* F-substituted N site in an a-HfO$_{2}$ layer stack contacted by TiN(001) electrodes, electrode plane in contact with the oxide, interface 1, first shell of 5 Ti, defect coverage 8.6×10¹³ cm⁻²: GGA-PBEsol (remark: one site in one model) Bader charge of the F atom -0.85 e
* ordered ZnSe$_{0.25}$S$_{0.75}$ [P-43m, No. 215], F$_{Se}$ center, chemically ordered alloy: r²SCAN Bader charge of the F atom in charge state +1 -0.80 e, Bader charge of the F atom in charge state -1 -0.82 e